Computed values

r²SCAN+rVV10 predicts that the band of the umbrella of CH3 bonded to N (6 modes per cell) at the reacting site before the step O-Mo(NMe2)3* → O-MoH(NMe2)2* + MeN=CH2 (earlier: Mo(NMe2)4 binds at O-H and loses NMe2 as HNMe2) on hydroxylated (101) face of α-cristobalite SiO$_{2}$ with 4.9 OH nm⁻² present as single silanols (1.6 nm² cell) (remark: such values missed their lab check in r2SCAN+rVV10) has an intensity-weighted centroid of the harmonic frequencies of 1425 cm⁻¹ and a harmonic wavenumber with deuterium substituted for hydrogen of 1078 cm⁻¹. r2SCAN meta-GGA predicts that Bi on Ge's site next to P on Ge's site in diamond-cubic Ge [Fd-3m] (at the measured lattice, charge 0, C3v symmetry, local vibrational mode: the only one, 2-fold degenerate) has a harmonic vibrational frequency of 370 cm⁻¹ and a harmonic vibrational frequency (64-site supercell, single k-point) of 366 cm⁻¹. DFT (PBEsol) gives the band of the symmetric Mo-C stretch of CH2 bonded to C and three Mo (mixed with the skeletal bend at CH2 bonded to C and three Mo; skeletal bend at Mo bonded to C and 10 Mo; one mode per cell) at the reacting site before the step Et* + H* → C2H6 (earlier: C2H6 dissociates at a bond to H) on Mo(110) with no preadsorbed species (1.1 nm² cell) (remark: such values missed their lab check in r2SCAN+rVV10) a harmonic frequency of 459 cm⁻¹. HSE06 at r²SCAN's lattice gives Be on Ga's site next to F on N's site in wurtzite GaN [P63mc] (charge -1, C1 but nearly Cs symmetry, local vibrational mode: the highest of 4) (remark: may lie within the host's longitudinal optical band) a harmonic vibrational frequency of 762 cm⁻¹. DFT (PBEsol) gives the band of the N-C stretch of CH3 bonded to N (mixed with the N-C stretch of CH2 bonded to C and N; rock of CH3 bonded to N; the higher in wavenumber of 2 such; one mode per cell) at the reacting site after the step Hf(NEtMe)4 → Hf(NEtMe)3* + NEtMe* on Si(100)-p(2×2) (clean, buckled dimers) (1.2 nm² cell) (remark: the product may have lower forms) a harmonic frequency of 1154 cm⁻¹. DFT (PBEsol) gives the band of the O-H stretch of OH bonded to Hf (one mode per cell) at the reacting site before the step O-H* + TaCl5 → O-TaCl4* + HCl on hydroxylated m-HfO$_{2}$(-111) surface (OH coverage: 2.3 nm⁻² terminal, 2.3 nm⁻² bridging) (1.3 nm² cell) (remark: such values missed their lab check in r2SCAN+rVV10) a harmonic frequency of 3704 cm⁻¹. r²SCAN+rVV10 gives the band of the O-H stretch of OH bonded to Ga and In (one mode per cell) at the reacting site before the step O-H* + Si2Cl6 → O-Si(SiCl3)Cl2* + HCl (SiCl3 = trichlorosilyl) on amorphous InGaZnO4 with 6.9 OH per nm² (1.2 nm² cell) (remark: such values missed their lab check in r2SCAN+rVV10; one small patch, and a learned potential made the glass) a harmonic frequency of 3772 cm⁻¹, a Morse estimate of the anharmonic vibrational wave number of 3586 cm⁻¹ and a harmonic wavenumber with deuterium substituted for hydrogen of 2746 cm⁻¹. rev-vdW-DF2 gives the band of the wag of CH2 bonded to C and N (mixed with the umbrella of CH3 bonded to C; one mode per cell) at the reacting site after the step N-Hf(NH2)(NEtMe)2* + NH3 → N-Hf(NH2)2(NEtMe)* + HNEtMe (earlier: Hf(NEtMe)4 binds at N-H and loses NEtMe as HNEtMe, then NH3 replaces the grafted group's NEtMe with NH2, releasing HNEtMe) on β-Si3N4(0001) with 6.0 NH2 and 6.0 NH per nm² (1.5 nm² cell) (remark: such values missed their lab check in r2SCAN+rVV10; the product may have lower forms) a harmonic frequency of 1351 cm⁻¹.